[r²SCAN] tetragonal Mg-Mn-Au compound Mg2MnAu9 (space group P4/mmm, tetragonal), neutral gold-site vacancy (V_Au) (site 1 of 4), 24-atom host supercell: average outward breathing displacement of the defect's nearest neighbours = -0.040 Å, maximum host-atom displacement Δr_max = 0.064 Å
[HSE] monoclinic MgS5SeZn5 (space group Cm, monoclinic), neutral magnesium-on-zinc antisite (Mg_Zn) (site 3 of 5), 36-atom host supercell: average outward breathing displacement of the defect's nearest neighbours = 0.070 Å, maximum host-atom displacement Δr_max = 0.073 Å
[r²SCAN] Al4AsSb3 (space group P3m1), neutral Al vacancy (site 4 of 4), 72-atom cell: average outward breathing displacement of the defect's nearest neighbours = -0.274 Å, maximum host-atom displacement Δr_max = 0.285 Å
[GGA-PBEsol] monoclinic yttrium indium aluminum nitride (Y2InAlN4) (space group Pm, monoclinic), neutral indium-site vacancy (V_In), 32-atom host supercell: average outward breathing displacement of the defect's nearest neighbours = 0.195 Å, maximum host-atom displacement Δr_max = 0.428 Å
[r²SCAN] trigonal hafnium platinum palladium telluride (HfPtPd2Te8) (space group P3m1, trigonal), neutral tellurium-site vacancy (V_Te) (site 7 of 8), 36-atom host supercell: average outward breathing displacement of the defect's nearest neighbours = 0.078 Å, maximum host-atom displacement Δr_max = 0.120 Å
[r²SCAN] monoclinic Ge3PdPt7Si5 (space group Pm, monoclinic), neutral germanium-site vacancy (V_Ge) (next to 2 Ge, 2 Pd and 4 Pt), 32-atom host supercell: average outward breathing displacement of the defect's nearest neighbours = -0.025 Å, maximum host-atom displacement Δr_max = 0.149 Å
[r²SCAN] orthorhombic barium lead tin oxide (BaPbSn2O6) (space group Pmm2, orthorhombic), neutral barium-on-lead antisite (Ba_Pb), 40-atom host supercell: average outward breathing displacement of the defect's nearest neighbours = 0.074 Å, maximum host-atom displacement Δr_max = 0.083 Å
[r²SCAN] Ti2Rh3Cu (space group P-3m1), neutral Rh vacancy (next to 3 Cu, 6 Rh and 5 Ti), 36-atom cell: average outward breathing displacement of the defect's nearest neighbours = -0.063 Å, maximum host-atom displacement Δr_max = 0.249 Å
[r²SCAN] tetragonal Sr-Au-Zn compound SrAuZn3 (space group I4mm, tetragonal), neutral strontium-site vacancy (V_Sr), 25-atom host supercell: average outward breathing displacement of the defect's nearest neighbours = -0.027 Å, maximum host-atom displacement Δr_max = 0.061 Å
[r²SCAN] tetragonal lead cadmium zinc selenide (PbCdZn6Se8) (space group P-42m, tetragonal), neutral zinc-site vacancy (V_Zn) (site 2 of 3), 32-atom host supercell: average outward breathing displacement of the defect's nearest neighbours = -0.059 Å, maximum host-atom displacement Δr_max = 0.253 Å
[r²SCAN] cattierite (CoS2), neutral cobalt-site vacancy (V_Co), 24-atom host supercell: average outward breathing displacement of the defect's nearest neighbours = 0.064 Å, maximum host-atom displacement Δr_max = 0.072 Å
[r²SCAN] tetragonal Ru-Co-Ni compound RuCo2Ni (space group P4/mmm, tetragonal), neutral ruthenium-site vacancy (V_Ru), 32-atom host supercell: average outward breathing displacement of the defect's nearest neighbours = -0.063 Å, maximum host-atom displacement Δr_max = 0.109 Å
[r²SCAN] orthorhombic Mg-La-Pt-Ag compound Mg4La2PtAg (space group Amm2, orthorhombic), neutral lanthanum-site vacancy (V_La) (next to 3 Ag and 10 Mg), 32-atom host supercell: average outward breathing displacement of the defect's nearest neighbours = -0.065 Å, maximum host-atom displacement Δr_max = 0.202 Å
[r²SCAN] triclinic Ag-Zn-Ga compound Ag5Zn2Ga4 (space group P-1, triclinic), neutral silver-site vacancy (V_Ag) (site 3 of 3), 33-atom host supercell: average outward breathing displacement of the defect's nearest neighbours = -0.055 Å, maximum host-atom displacement Δr_max = 0.207 Å
[r²SCAN] orthorhombic ordered Sn0.125Ge0.125Si0.75 (space group Pmm2, orthorhombic), neutral silicon-site vacancy (V_Si) (site 3 of 6), 32-atom host supercell: average outward breathing displacement of the defect's nearest neighbours = -0.436 Å, maximum host-atom displacement Δr_max = 1.977 Å
[r²SCAN] tetragonal Cu2In2NiRhZr2 (space group P-4m2, tetragonal), neutral nickel-site vacancy (V_Ni), 32-atom host supercell: average outward breathing displacement of the defect's nearest neighbours = -0.009 Å, maximum host-atom displacement Δr_max = 0.024 Å
[r²SCAN] rhombohedral Ti-W compound TiW6 (space group R-3m, rhombohedral), neutral tungsten-site vacancy (V_W) (next to 3 Ti and 11 W), 28-atom host supercell (remark: doubtful: the result may have an error that comes from the set-up or the analysis): average outward breathing displacement of the defect's nearest neighbours = -0.021 Å
[HSE] KFeMo2O8 (space group P-3), neutral Mo vacancy, 36-atom cell: average outward breathing displacement of the defect's nearest neighbours = -0.492 Å, maximum host-atom displacement Δr_max = 1.939 Å
[GGA-PBEsol] monoclinic titanium mercury bromide (Ti2HgBr4) (space group C2/m, monoclinic), neutral titanium-site vacancy (V_Ti), 28-atom host supercell: average outward breathing displacement of the defect's nearest neighbours = -0.004 Å, maximum host-atom displacement Δr_max = 0.360 Å
[r²SCAN] monoclinic ordered CdS0.75Te0.25 (space group Pm, monoclinic), neutral cadmium-site vacancy (V_Cd) (site 2 of 4), 32-atom host supercell: average outward breathing displacement of the defect's nearest neighbours = -0.018 Å, maximum host-atom displacement Δr_max = 0.150 Å
[r²SCAN] Fe11Co5 (space group P4/mmm), neutral Co vacancy (site 1 of 3), 32-atom cell: average outward breathing displacement of the defect's nearest neighbours = -0.076 Å, maximum host-atom displacement Δr_max = 0.076 Å
[r²SCAN] tetragonal Mg-La-Ag compound Mg5LaAg4 (space group P4/mmm, tetragonal), neutral silver-on-magnesium antisite (Ag_Mg) (site 2 of 3), 40-atom host supercell: average outward breathing displacement of the defect's nearest neighbours = -0.036 Å, maximum host-atom displacement Δr_max = 0.144 Å
[r²SCAN] InGa5N4As2 (space group Cm), neutral N-on-As antisite (next to 3 Ga and 1 In), 36-atom cell: average outward breathing displacement of the defect's nearest neighbours = -0.309 Å, maximum host-atom displacement Δr_max = 0.349 Å
[r²SCAN] Sr2Mg4Sn3Bi (space group P-4m2), neutral Sr vacancy, 30-atom cell: average outward breathing displacement of the defect's nearest neighbours = -0.029 Å, maximum host-atom displacement Δr_max = 0.256 Å